{"formula": "cubic Sr4Ti3TaO12", "sg": "Im-3m", "xc": "r2SCAN+U", "magnitude of the Ti spin magnetic moment with spin-orbit coupling [μ_B]": 0.21, "total ms (with SOC) [μB per formula unit]": 0.95}
{"formula": "tetragonal Rb2TlNpF8", "sg": "I-4m2", "xc": "DFT (r2SCAN)", "V/N [Å³ per atom]": 19.0}
{"formula": "triclinic C15H15N5O3Zn", "sg": "P-1", "xc": "r2SCAN+rVV10", "energy spacing of the two uppermost valence bands [eV]": 0.00}
{"formula": "orthorhombic LaYGe2", "sg": "Amm2", "xc": "DFT (r2SCAN)", "V/N [Å³ per atom]": 25.0}
{"formula": "tetragonal Zr2OsPtBi2", "sg": "I-42d", "xc": "DFT (r2SCAN)", "E above hull [meV atom⁻¹]": 0.0, "atomisation energy per atom [eV/atom]": 5.58, "density [g/cm^3]": 12.07, "ΔEf with SOC [eV/atom]": -0.560}
{"formula": "Zr4GaGe", "sg": "I422", "xc": "DFT (r2SCAN)", "ħω_p (intraband, unscreened) [eV]": 3.65, "lowest principal unscreened plasma frequency [eV]": 3.28, "lowest bulk plasmon energy [eV]": 16.78, "solar energy absorption of an opaque layer [%]": 45, "visible light transmittance of a 10 nm film [%]": 27, "spectral width of the hyperbolic regime [eV]": 0.00}
{"formula": "β-strontium cyanamide", "xc": "DFT (r2SCAN)", "mean atoms-in-molecules (AIM) charge on Sr [e]": 1.63, "mean atoms-in-molecules (AIM) charge on C [e]": 1.70, "mean atoms-in-molecules (AIM) charge on N [e]": -1.67}
{"formula": "orthorhombic Sc8Ru2Ga", "sg": "Imm2", "xc": "DFT (r2SCAN)", "Sc 3d PDOS per atom integrated over occupied states": 1.8, "occupied Sc 3d band centre relative to EF [eV]": -1.48, "Ru 4d PDOS per atom integrated over occupied states": 7.5, "occupied Ru 4d band centre relative to EF [eV]": -2.14, "Ga 4s PDOS per atom integrated over occupied states": 1.3, "occupied Ga 4s band centre relative to EF [eV]": -6.68}
{"formula": "monoclinic C4H8O2S2", "sg": "P21/c", "xc": "r2SCAN+rVV10", "absolute value of eQV_zz/h at the sulfur nucleus [MHz]": 31.5, "highest nuclear quadrupole resonance frequency of sulfur [MHz]": 16.1}
{"formula": "triclinic Cd(H2PO3)2·H2O", "sg": "P-1", "xc": "r2SCAN+rVV10", "ratio of bulk to shear moduli (K/G)": 2.21, "longitudinal sound velocity vL [km/s]": 4.45, "transverse speed of sound [km/s]": 2.36, "average speed of sound [km/s]": 2.64, "Debye temp. [K]": 364, "minimum lattice thermal conductivity κ_min [W/m-K]": 1.1}
{"formula": "hexagonal V4ZnC2Sb", "sg": "P-6m2", "xc": "DFT (r2SCAN)", "EFG tensor eigenvalue Vzz for Sb [×10²¹ V/m²]": -23.9, "EFG asymmetry parameter η at the Sb site": 0.09, "absolute value of eQV_zz/h at the antimony nucleus [MHz]": 314, "highest nuclear quadrupole resonance frequency of antimony [MHz]": 94.1}
{"formula": "monoclinic La8RhSb2", "sg": "C2/m", "xc": "DFT (r2SCAN)", "NN La–Rh separation [Å]": 2.88, "NN La–Sb separation [Å]": 3.29}
{"formula": "NiMnSe3", "sg": "R-3", "xc": "DFT (r2SCAN)", "average Bader volume of Ni [Å3]": 11.2, "average Bader volume of Mn [Å3]": 10.7, "average Bader volume of Se [Å3]": 24.4}
{"formula": "triclinic K2Li2SiO4", "sg": "P-1", "xc": "DFT (r2SCAN)", "electron density-of-states effective mass [m_e]": 0.51, "300 K effective density of conduction-band states NC [cm^-3]": 9.1e+18, "energy difference between the first and second conduction bands [eV]": 2.00, "hole effective mass [m_e]": 4.4, "mh* (DOS) [m_e]": 7.5, "NV (300 K) [cm^-3]": 5.1e+20}
{"formula": "monoclinic HfPd2Au2", "sg": "C2/m", "xc": "DFT (r2SCAN)", "450 nm reflectance [%]": 49, "550 nm reflectance [%]": 52, "633 nm reflectance [%]": 50, "650 nm reflectance [%]": 49}
{"formula": "tetragonal LiBa2Cu3Sb4", "sg": "P-4m2", "xc": "DFT (r2SCAN)", "worst-axis resistivity scaling figure of merit ρ0 × λ [×10⁻¹⁶ Ω m²]": 62.0}